DFT results

o-Hf0.5Zr0.5O2(100) on a-SiO2, O atom (bonded to 1 Si at 1.59 Å and 1 Hf at 2.03 Å with an angle of 100°; 4.5 Å from the defect's centre; 0.8 Å into the amorphous SiO2 from the interface) at an O vacancy (charge 0; 0.4 Å into the orthorhombic Hf0.5Zr0.5O2 from the interface) in a stack by HSE06 ΔSCF (remark: atoms' shifts narrowly missed their lab check; one small model of the interface; the alloy is an ordered stand-in) -> O 1s binding energy shift with respect to the same atom without the defect -0.03 eV
bilayer of a-HfO2 on top of a-InGaZn4O7, O atom (bonded to 1 Ga at 1.97 Å, 2 Zn at 1.98 to 2.06 Å and 1 In at 2.14 Å; 2.6 Å from the defect's centre; 3.5 Å into the amorphous InGaZn4O7 from the interface) at an O vacancy (charge 0; 2.7 Å into the amorphous InGaZn4O7 from the interface) in a stack by PBEsol ΔSCF on HSE06 geometries (remark: atoms' shifts narrowly missed their lab check; one small model of the interface) -> E_B − ⟨E_B⟩ for O 1s (average taken inside the amorphous InGaZn4O7 without the defect) 0.12 eV, initial-state component of the O 1s binding-energy shift, referenced to the average peak position inside the pristine a-InGaZn4O7 0.24 eV, screening contribution to the O 1s binding-energy shift with respect to the average inside the a-InGaZn4O7 without the defect -0.12 eV
adsorbate-free Rh (111) facet, O atom (bonded to C and Ti) of intact adsorbed Ti(OMe)4, adsorbed at an areal density of 1.01/nm² by r2SCAN ΔSCF on r2SCAN+rVV10 geometries (remark: not checked against measurements) -> core-level O 1s binding-energy shift (relative to O bonded to C and Ti in gaseous Ti(OMe)4, after adding the adsorbate-free surface's work function) -1.01 eV, initial-state part of the O 1s shift (relative to O bonded to C and Ti in gaseous Ti(OMe)4, after adding the adsorbate-free surface's work function) 1.03 eV, final-state (screening) part of the O 1s shift (relative to O bonded to C and Ti in gaseous Ti(OMe)4, after adding the adsorbate-free surface's work function) -2.04 eV
hydroxylated hexagonal La2O3(0001) (10.0 OH/nm²), surface O atom (bonded to H and 2 La, and to Hf of the adsorbate; 0.2 Å above the adsorbate-free surface's top heavy atom) beside the adsorbed product of the step O-Hf(NEtMe)3* + H2O → O-Hf(NEtMe)2(OH)* + HNEtMe (earlier: Hf(NEtMe)4 binds at O-H and loses NEtMe as HNEtMe), adsorbed at an areal density of 0.83/nm² by HSE06 ΔSCF on r2SCAN+rVV10 geometries (remark: its lab check passed, but had no case like this; one of several forms of this termination; the surface is metastable, as it has a lower form; the substrate's O line converged slowly; the product may have lower forms; a little less sure, as it converged slowly) -> O 1s core-level shift with respect to the substrate line 3.08 eV
amorphous oxide with a metal composition of In:Ga:Zn = 2:1:1, O atom (neighbours Ga at 1.93 Å (which has 4 O), Zn at 1.95 Å (4 O), In at 2.14 Å (6 O); 2.53 Å from the defect) at an O vacancy holding one H (charge -1; as H on metal; the missing O was bonded to 1 In, 1 Ga and 1 Zn; nearest metals Zn at 1.5 Å, Ga at 1.8 Å, In at 2.0 Å, Ga at 2.7 Å and Zn at 3.5 Å) by LAK ΔSCF on r2SCAN geometries (remark: not checked against measurements; a learned potential made the glass; the structure isn't a minimum in HSE06; it may ionize in a larger cell; metals trap two of the electrons, and in HSE06 such forms are almost never as stable as charge +1; without the cell's charged background, about 0.2 eV higher per unit of positive charge) -> oxygen 1s core-level binding energy minus its mean value in the film without defects -0.66 eV
amorphous oxide with a metal composition of In:Ga:Zn = 1:1:4, O atom (neighbours Ga at 1.85 Å (which has 4 O), Zn at 1.89 Å (4 O), Zn at 1.92 Å (4 O)), defect-free quenched configuration #5 by LAK ΔSCF on r2SCAN geometries (remark: not checked against measurements; a learned potential made the glass) -> oxygen 1s core-level binding energy minus its mean value in the film without defects -0.17 eV
amorphous oxide with a metal composition of In:Ga:Zn = 2:1:3, O atom (neighbours Zn at 1.87 Å (which has 3 O), Zn at 1.98 Å (4 O), Zn at 2.04 Å (4 O), Zn at 2.07 Å (5 O); 2.93 Å from the defect) at an O vacancy (charge +2; the missing O was bonded to 2 Ga and 1 Zn; nearest metals Ga at 1.4 Å, Zn at 2.2 Å, Ga at 2.5 Å, Zn at 2.7 Å and Zn at 2.8 Å) by HSE06 ΔSCF on r2SCAN geometries (remark: not checked against measurements; a learned potential made the glass; includes a lasting rearrangement of the glass; without the cell's charged background, about 0.2 eV higher per unit of positive charge) -> oxygen 1s core-level binding energy minus its mean value in the film without defects 0.71 eV
monoclinic zirconia in P21/c, Hf_Zr–La_Zr complex, charge -1, atom: O with 2 Zr at 2.13 to 2.20 Å, 1 Hf at 2.14 Å and 1 La at 2.33 Å, 2.1 Å from the defect by PBEsol ΔSCF on r2SCAN geometries (remark: such values missed their lab check) -> O 1s XPS chemical shift vs. the equivalent site in the defect-free crystal -0.23 eV, O 1s core-level binding energy shift relative to the average over O sites in the perfect crystal -0.01 eV
non-crystalline In-Zn oxide of metal composition In:Zn = 1:2, O atom (of a hydroxyl; neighbours Zn at 1.93 Å (which has 4 O), In at 2.27 Å (7 O), Zn at 2.36 Å (5 O); H at 0.986 Å; 0.99 Å from the defect) at interstitial H (charge -1; as a hydroxyl; nearest metals Zn at 2.2 Å, Zn at 2.4 Å, Zn at 2.5 Å, In at 2.7 Å and In at 2.7 Å) by HSE06 ΔSCF on r2SCAN geometries (remark: a learned potential made the glass; metals trap two of the electrons, and in HSE06 such forms are almost never as stable as charge +1; includes a lasting rearrangement of the glass; without the cell's charged background, about 0.2 eV higher per unit of positive charge) -> oxygen 1s core-level binding energy minus its mean value in the film without defects 0.68 eV
beta-gallium oxide in C2/m, Pd_Ga defect, charge +1, on the Ga site with 6 O at 1.94 to 2.07 Å, atom: O with 2 Ga at 1.86 to 1.97 Å and 1 Pd at 1.99 Å, 2.0 Å from the defect by HSE06 ΔSCF on r2SCAN geometries (remark: such values missed their lab check) -> O 1s XPS chemical shift vs. the equivalent site in the defect-free crystal 0.66 eV, O 1s core-level binding energy shift relative to the average over O sites in the perfect crystal 0.43 eV
bare a-HfO2 surface, O atom (bonded to H and C, and to Hf of the surface; donating an H bond to O) of intact adsorbed MeOH, adsorbed at an areal density of 0.84/nm² by PBEsol ΔSCF on r2SCAN+rVV10 geometries (remark: not checked against measurements; one small patch, and a learned potential made the glass; at best metastable, as a reacted form is lower) -> chemical shift ΔE_b of the O 1s binding energy relative to O bound to H and C in gaseous methyl alcohol -0.28 eV
HfO2/SiO2 (IL)/Si(001), O atom (bonded to 3 Hf at 1.98 to 2.16 Å; 1.6 Å from the defect's centre; 0.9 Å into the amorphous HfO2 from the SiO2/HfO2 interface nearest the channel's upper face) at an O vacancy (charge 0; 1.6 Å into the amorphous HfO2 from the SiO2/HfO2 interface nearest the channel's upper face) in a stack by r2SCAN ΔSCF on HSE06 geometries (remark: atoms' shifts narrowly missed their lab check; one small model of the interface; atoms move off their sites; the defect has rebonded away from its first site; includes this model's interface dipole) -> O 1s core-level shift relative to the mean binding energy inside the defect-free amorphous SiO2 on the channel's upper face -1.55 eV
non-crystalline In-Zn oxide of metal composition In:Zn = 2:1, O atom (of a hydroxyl; neighbours In at 2.21 Å (which has 6 O), In at 2.27 Å (5 O); H at 0.970 Å; 0.97 Å from the defect) at interstitial H (charge -1; as a hydroxyl; nearest metals Zn at 2.3 Å, In at 2.5 Å, In at 2.7 Å, In at 2.8 Å and In at 2.9 Å) by HSE06 ΔSCF on r2SCAN geometries (remark: a learned potential made the glass; it may ionize in a larger cell; metals trap two of the electrons, and in HSE06 such forms are almost never as stable as charge +1; without the cell's charged background, about 0.2 eV higher per unit of positive charge) -> oxygen 1s core-level binding energy minus its mean value in the film without defects 1.06 eV
(101)-oriented α-cristobalite SiO2 with a single-silanol surface concentration of 4.9 × 10¹⁴ cm⁻², O atom (in C3H9O4Si; bonded to C and Si; accepting an H bond from O) of the adsorbed product of the step O-SiHMe(OEt)* + O3 → O-SiH(OEt)(OOOMe)* (earlier: SiHMe(OEt)2 binds at O-H and loses OEt as EtOH), adsorbed at an areal density of 0.61/nm² by HSE06 ΔSCF on r2SCAN+rVV10 geometries (remark: not checked against measurements; the product may have lower forms) -> core-level O 1s binding-energy shift (relative to O bonded to C and Si in gaseous SiHMe(OEt)2) 0.54 eV
SiO2 on Si0.75Ge0.25(001) strained to Si, O atom (bonded to 2 Si at 1.57 to 1.75 Å with an angle of 136°; 2.3 Å from the defect's centre; 3.1 Å into the amorphous SiO2 from the interface) at interstitial H (charge -1; 4.5 Å into the amorphous SiO2 from the interface) in a stack by PBEsol ΔSCF on HSE06 geometries (remark: atoms' shifts narrowly missed their lab check; one small model of the interface; the alloy is an ordered stand-in) -> E_B − ⟨E_B⟩ for O 1s (average taken inside the amorphous SiO2 without the defect) -2.54 eV, initial-state component of the O 1s binding-energy shift, referenced to the average peak position inside the pristine a-SiO2 -2.20 eV, screening contribution to the O 1s binding-energy shift with respect to the average inside the a-SiO2 without the defect -0.34 eV
bilayer of a-SiO2 on top of a-InGaZnO4, O atom (bonded to 1 Si at 1.64 Å and 2 In at 2.13 to 2.34 Å; 2.8 Å from the defect's centre; 0.1 Å into the amorphous SiO2 from the interface) at an O vacancy with added NH (charge 0; 1.6 Å into the amorphous InGaZnO4 from the interface) in a stack by HSE06 ΔSCF (remark: atoms' shifts narrowly missed their lab check; one small model of the interface) -> O 1s binding energy shift with respect to the same atom without the defect -0.26 eV
non-crystalline Ga-Zn oxide of metal composition Ga:Zn = 1:5, O atom (neighbours Zn at 1.93 Å (which has 4 O), Zn at 1.94 Å (4 O), Zn at 1.95 Å (4 O), Zn at 1.97 Å (4 O)), defect-free quenched configuration #7 by LAK ΔSCF on r2SCAN geometries (remark: not checked against measurements; a learned potential made the glass) -> oxygen 1s core-level binding energy minus its mean value in the film without defects -0.02 eV
amorphous In-Ga-Zn oxide (In:Ga:Zn = 3:2:1), O atom (neighbours Ga at 1.88 Å (which has 4 O), In at 2.09 Å (6 O), In at 2.28 Å (5 O)), defect-free, quenched sample 5 by HSE06 ΔSCF on r2SCAN geometries (remark: not checked against measurements; a learned potential made the glass) -> oxygen 1s core-level binding energy minus its mean value in the film without defects -0.09 eV
amorphous oxide with a metal composition of In:Ga:Zn = 10:1:1, O atom (neighbours Ga at 1.88 Å (which has 4 O), In at 2.17 Å (5 O), Zn at 2.25 Å (4 O), In at 2.33 Å (6 O); 2.38 Å from the defect) at an O vacancy holding one H (charge +1; as H on metal; the missing O was bonded to 2 Ga and 1 Zn; nearest metals Ga at 1.8 Å, Zn at 1.9 Å, Ga at 2.8 Å, Ga at 3.2 Å and In at 3.5 Å) by r2SCAN ΔSCF (remark: not checked against measurements; a learned potential made the glass; without the cell's charged background, about 0.2 eV higher per unit of positive charge) -> oxygen 1s core-level binding energy minus its mean value in the film without defects 0.62 eV
amorphous oxide with a metal composition of In:Ga:Zn = 1:2:1, O atom (neighbours Ga at 1.91 Å (which has 3 O), In at 2.09 Å (6 O), In at 2.10 Å (6 O); 3.18 Å from the defect) at an O vacancy (charge 0; the missing O was bonded to 1 In and 2 Ga; nearest metals Ga at 1.5 Å, Ga at 1.8 Å, In at 2.9 Å, In at 2.9 Å and Zn at 3.2 Å) by r2SCAN ΔSCF (remark: not checked against measurements; a learned potential made the glass) -> oxygen 1s core-level binding energy minus its mean value in the film without defects -0.34 eV
rhombohedral LaAlO3 in R-3c, Mg on Al's site next to interstitial H, charge 0, atom: O with 1 Al at 1.84 Å, 1 Mg at 2.00 Å and 4 La at 2.54 to 2.87 Å, 2.0 Å from the defect by r2SCAN ΔSCF (remark: such values missed their lab check) -> O 1s core-level shift (CLS) referenced to the ideal bulk crystal -0.40 eV, O 1s BE shift due to initial-state effects, relative to the perfect lattice -0.37 eV, final-state relaxation contribution to the O 1s BE shift from the perfect-lattice value -0.03 eV
bare cubic TaN(100), distorted, O atom (in Cl4MoO; bonded to Mo, and to Ta of the surface) of reacted MoOCl4 (split into Cl4Mo (on N and Ta) and O (on Ta)), coverage 0.65 per nm² by PBEsol ΔSCF on r2SCAN+rVV10 geometries (remark: not checked against measurements; the thin slab distorts; the surface is metastable, as it has a lower form; the slab is probably too thin, so it may be 0.4 eV off; other products may be lower) -> O 1s binding energy shift relative to O bonded to Mo in gas-phase MoOCl4 (work function of the adsorbate-free surface added) -5.21 eV
Si(110)–SiO2 interface, O atom (bonded to 2 Si at 1.63 to 1.65 Å with an angle of 124°; 2.6 Å from the defect's centre; 5.9 Å into the amorphous SiO2 from the interface) at an O vacancy (charge 0; 3.4 Å into the amorphous SiO2 from the interface) in a stack by PBEsol ΔSCF on HSE06 geometries (remark: atoms' shifts narrowly missed their lab check; one small model of the interface) -> E_B − ⟨E_B⟩ for O 1s (average taken inside the amorphous SiO2 without the defect) -0.25 eV, initial-state component of the O 1s binding-energy shift, referenced to the average peak position inside the pristine a-SiO2 0.03 eV, screening contribution to the O 1s binding-energy shift with respect to the average inside the a-SiO2 without the defect -0.28 eV
adsorbate-free Co (0001) facet, O atom (bonded to H and S) of intact adsorbed MeSO3H, adsorbed at an areal density of 1.19/nm² by PBEsol ΔSCF on r2SCAN+rVV10 geometries (remark: not checked against measurements; at best metastable, as a reacted form is lower) -> core-level O 1s binding-energy shift (relative to O bonded to H and S in gaseous MeSO3H, after adding the adsorbate-free surface's work function) -2.09 eV
amorphous In-Zn oxide (In:Zn = 1:5), O atom (neighbours Zn at 1.97 Å (which has 4 O), Zn at 1.98 Å (4 O), Zn at 1.99 Å (4 O), In at 2.10 Å (5 O); 3.58 Å from the defect) at an O vacancy (charge +2; the missing O was bonded to 1 In and 2 Zn; nearest metals In at 2.1 Å, Zn at 2.3 Å, Zn at 2.4 Å, Zn at 3.1 Å and Zn at 3.1 Å) by r2SCAN ΔSCF (remark: not checked against measurements; a learned potential made the glass; without the cell's charged background, about 0.2 eV higher per unit of positive charge) -> oxygen 1s core-level binding energy minus its mean value in the film without defects 0.10 eV
quartz-type germanium dioxide, Hf_Ge–Vac_O complex, charge +2, atom: O with 3 Ge at 1.87 to 1.93 Å, 1.9 Å from the defect by PBEsol ΔSCF on r2SCAN geometries (remark: such values missed their lab check) -> O 1s core-level shift (CLS) referenced to the ideal bulk crystal 2.30 eV
bare zinc-blende ZnS(110), O atom (bonded to Mo, and to Zn of the surface; one of 2 alike) of intact adsorbed MoO2Cl2, coverage 0.82 per nm² by PBEsol ΔSCF on r2SCAN+rVV10 geometries (remark: not checked against measurements; less sure, as electrons probably drifted into a level that the hole pulls down) -> O 1s core-level shift (CLS) from the line of O bound to Mo in gas-phase MoO2Cl2 -1.69 eV
amorphous Al2O3 on amorphous InGa3Zn2O8, O atom (bonded to 2 Al at 1.73 to 1.75 Å with an angle of 98°; 1.6 Å from the defect's centre; 2.7 Å into the amorphous Al2O3 from the interface) at an O vacancy (charge +2; 1.2 Å into the amorphous Al2O3 from the interface) in a stack by r2SCAN ΔSCF on HSE06 geometries (remark: atoms' shifts narrowly missed their lab check; one small model of the interface; includes a wider rearrangement of the stack; atoms move off their sites) -> E_B − ⟨E_B⟩ for O 1s (average taken inside the amorphous Al2O3 without the defect) -0.77 eV
amorphous Al2O3 on the (-201) surface of β-Ga2O3, O atom (bonded to 3 Ga at 1.86 to 1.96 Å; 3.0 Å from the defect's centre; 3.1 Å into the β-Ga2O3 from the interface) at an O vacancy (charge 0; 3.1 Å into the β-Ga2O3 from the interface) in a stack by PBEsol ΔSCF on HSE06 geometries (remark: atoms' shifts narrowly missed their lab check; one small model of the interface; the glass has partly ordered) -> O 1s core-level shift relative to the mean line in defect-free β-Ga2O3 -0.24 eV, initial-state part of the O 1s shift (relative to the mean line inside the β-Ga2O3 without the defect) -0.17 eV, final-state (screening) part of the O 1s shift (relative to the mean line inside the β-Ga2O3 without the defect) -0.07 eV
bilayer of a-Al2O3 on top of a-InGaZnO4, O atom (bonded to 3 Al at 1.79 to 1.94 Å; 2.8 Å from the defect's centre; 4.5 Å into the amorphous Al2O3 from the interface) at an O vacancy with added N (charge -1; 2.6 Å into the amorphous Al2O3 from the interface) in a stack by HSE06 ΔSCF (remark: atoms' shifts narrowly missed their lab check; one small model of the interface; includes a wider rearrangement of the stack) -> O 1s binding energy shift with respect to the same atom without the defect 0.05 eV
metal-insulator-metal stack (monoclinic HfO2(010), W(110) electrodes, O excess of 5.6 atoms/nm²), O atom (bonded to 3 W at 2.01 to 2.19 Å; 3.2 Å from the defect's centre; 1.1 Å outside the electrode's outer plane) at La on Hf's site (2.7 Å into the monoclinic HfO2(010) from the electrode's outer plane) in a stack by r2SCAN ΔSCF (remark: atoms' shifts narrowly missed their lab check; one small model of the interface; includes a wider rearrangement of the stack; atoms move off their sites) -> O 1s binding energy shift with respect to the same atom without the defect 0.20 eV
non-crystalline In-Ga oxide of metal composition In:Ga = 1:2, O atom (neighbours Ga at 1.87 Å (which has 4 O), Ga at 1.88 Å (4 O), Ga at 1.97 Å (4 O)), defect-free quenched configuration #8 by r2SCAN ΔSCF (remark: not checked against measurements; a learned potential made the glass) -> oxygen 1s core-level binding energy minus its mean value in the film without defects 1.00 eV